Crystal, Symmetry, Case, Theory, Energy ħω of the lower of the two O modes transverse to the diffusion path (frozen lattice) [meV], "ħω of O (stiffer of two modes perpendicular to the path, fixed host) [meV]"
molybdenum mononitride, #62, "oxygen interstitial migration, stable site: O on an N site with the N kicked out, topmost saddle for [010] hopping, O surrounded by 2 Mo and 2 N", r2SCAN, 51, 104